formula & symmetry & system & theory & remark & result \\
\hline
Rb2TaNbO6 & Imm2 & +2.25% shear strain between [010] and [100] & PET-MAD-S 1.6 (machine-learned potential) & - & total energy per atom referenced to zero strain 2.111 meV/atom; tangential stress 2.206 GPa \\
Mn2FeCoC4 & I-4 & -1.2% uniaxial deformation along [001] & MACE-MPA-0 (machine-learned potential) & - & total energy per atom referenced to zero strain 0.325 meV/atom; uniaxial stress (tension positive) -0.910 GPa \\
YVO4 & I41/amd & +2% biaxial strain in the (100) plane, other dimensions held & r2SCAN & doubtful: two programs disagree under PBEsol & total energy per atom referenced to zero strain 10.97 meV/atom \\
Cs2RbTl3I6 & C2/m & -1.2% isotropic strain within the (001) plane & PBEsol & - & total energy per atom referenced to zero strain 0.514 meV/atom; direction-averaged in-plane stress σip (positive for tension) -0.145 GPa \\
white tin (Sn) & - & +2.4% uniaxial deformation along [001] & r2SCAN & doubtful & total energy per atom referenced to zero strain 2.862 meV/atom \\
TiSb3P & Pm & +3% uniaxial strain along [010], other dimensions held & r2SCAN & doubtful & total energy per atom referenced to zero strain 6.406 meV/atom \\
Rh3Ni3Ru2Al8 & P4/mmm & -0.5% isotropic strain within the (001) plane & SevenNet-0 (machine-learned potential) & - & total energy per atom referenced to zero strain 0.283 meV/atom; direction-averaged in-plane stress σip (positive for tension) -0.686 GPa \\
ZrAu3 & Pmmn & -1.5% isotropic strain within the (010) plane & MACE-MPA-0 (machine-learned potential) & - & total energy per atom referenced to zero strain 4.016 meV/atom; direction-averaged in-plane stress σip (positive for tension) -2.191 GPa \\